Calculated properties

At the r2SCAN meta-GGA level, monoclinic InIrO₄ (P2₁/c, monoclinic) shows an average DOS within approximately ±0.4 eV of the Fermi level of 0.499 states/eV per atom.